| compound | symmetry | case | theory | remark | result | lab value |
|---|---|---|---|---|---|---|
| PbMg3O2(BO3)2 | P21/c | no spin | r2SCAN+rVV10 | - | energy of formation -2.52 eV/atom | - |
| Ba<sub>2</sub>C<sub>2</sub>N<sub>2</sub>NbV | Pmma, #51 | - | r2SCAN meta-GGA | - | volume 16.5 Å³/atom | - |
| Be<sub>3</sub>Ni | Fm-3m, #225 | - | r2SCAN meta-GGA | - | volume 8.3 Å³/atom | - |
| Mg<sub>15</sub>Se<sub>11</sub>Te<sub>4</sub> | P-3m1, #164 | - | r2SCAN meta-GGA | - | net moment 0.00 μB/atom | - |
| AgCN | R3m, #160 | (11-20) face | r2SCAN+rVV10 | - | surface energy 0.18 J/m2 | - |
| Cu<sub>15</sub>Y<sub>2</sub> | R-3m, #166 | - | r2SCAN meta-GGA | - | energy of formation -0.11 eV/atom | - |
| Ge<sub>2</sub>O<sub>9</sub>Sr<sub>3</sub>Ti | P-3m1, #164 | - | HSE06 hybrid DFT | - | net moment 0.00 μB/atom | - |
| N<sub>4</sub>NbTi<sub>3</sub> | Pm-3m, #221 | - | r2SCAN meta-GGA | - | net moment 0.00 μB/atom | - |
| Ce<sub>3</sub>O<sub>8</sub>Pd<sub>2</sub> | I4/mmm, #139 | - | HSE06 hybrid DFT | - | calculated least direct gap 2.00 eV | - |
| RhTeY | F-43m, #216 | - | r2SCAN+rVV10 | - | density 7.81 g/cm³; energy above competing phases -50 meV/atom; cohesive energy 5.47 eV/atom | - |
| AgCs | P2<sub>1</sub>3, #198 | - | r2SCAN meta-GGA | - | density 4.38 g/cm³; cohesive energy 1.60 eV/atom | - |
| YCF | C2/m | - | r2SCAN meta-GGA | - | net moment 0.00 μB/atom | - |
| Ag<sub>2</sub>BeS<sub>4</sub>Si | Pc, #7 | - | r2SCAN+rVV10 | - | energy of formation -0.65 eV/atom | - |
| Sr2Pt(OH)2S2 | C2/m | - | HSE06 hybrid DFT | - | volume 18.1 Å³/atom | - |
| CaAg3F6 | C2/m | - | r2SCAN meta-GGA | - | energy of formation -2.08 eV/atom | - |
| O<sub>5</sub>PbTi<sub>2</sub> | Pmmn, #59 | (0 0 1) face | r2SCAN meta-GGA | - | ionization energy 4.90 eV | - |
| LaAl2 | P63/mmc | - | r2SCAN meta-GGA | - | energy of formation -0.52 eV/atom | LaAl2 (Fd-3m): formation enthalpy -36.1 kcal/mol (298 K) |
| Pd2HfGa | P63/mmc | (11-20) surface | GGA-PBEsol | - | work function 4.56 eV | - |
| Mg<sub>6</sub>O<sub>8</sub>Ti | Cmcm, #63 | (0 0 1) face | r2SCAN meta-GGA | - | surface energy 1.06 J/m2 | - |
| GaPd | P2<sub>1</sub>3, #198 | - | r2SCAN meta-GGA | - | net moment 0.00 μB/atom | - |
| AlCaLiMg<sub>2</sub>N<sub>4</sub>Sr | C2/m, #12 | - | r2SCAN meta-GGA | - | energy of formation -1.01 eV/atom | - |
| Al<sub>4</sub>Ge<sub>2</sub>Ni<sub>5</sub> | P-3m1, #164 | (0001) face, slab: large | r2SCAN meta-GGA | - | adsorption energy of Cl by r2SCAN -0.40 eV | - |
| CuO<sub>4</sub>Tc | P-43m, #215 | (1 1 1) face | r2SCAN+U+rVV10 | may be polar | surface energy 0.54 J/m2 | - |
| As<sub>3</sub>NaO<sub>12</sub>Si<sub>2</sub> | R-3, #148 | - | HSE06 hybrid DFT | - | calculated band gap 5.67 eV | - |
| Fe3Si4O10(OH)2 | P1 | scheme: MBD-FI, parts: layers | HSE06 without dispersion (on r2SCAN+U+rVV10's structures) | - | exfoliation energy in HSE06 without a dispersion term -2.8 meV/Å² | - |
| BeS<sub>2</sub>Zn | I-42d, #122 | - | r2SCAN, without spin-orbit coupling, over all directions | - | mean electron mass 0.41 m_e | - |
| BNb<sub>3</sub>Pb<sub>2</sub>Ti<sub>3</sub> | P-62m, #189 | - | GGA-PBEsol | - | density 8.89 g/cm³; energy above competing phases 67 meV/atom; states at Fermi level 1.01 per eV per atom | - |
| Ba<sub>2</sub>Fe<sub>3</sub>LaO<sub>8</sub> | P4/mmm, #123 | - | r2SCAN+U | - | largest atomic moment 3.88 μB; magnetisation 0.00 T; lead of parallel spins over the best other order -242 meV per magnetic atom | - |
| Ca3LaFe8As8 | C2/m | (001) surface | r2SCAN meta-GGA | - | surface energy 0.99 J/m2 | - |
| Al<sub>9</sub>InMg<sub>5</sub>Te<sub>20</sub> | I-4, #82 | - | r2SCAN+rVV10 | - | bulk modulus 31 GPa | - |
| BaTh3RuS3 | P4/mmm | - | r2SCAN+rVV10 | - | net moment 0.00 μB/atom | - |
| Al<sub>3</sub>Si<sub>2</sub> | P4<sub>1</sub>32, #213 | - | r2SCAN meta-GGA | - | net moment 0.00 μB/atom | - |